Simulation summary

Formula	Method	Remark	D(0 K) [eV]
the gas-phase dissociation BiBr⁺ → Bi + Br⁺	ωB97M-V//ωB97X-D3(BJ)	not checked against measurements	6.28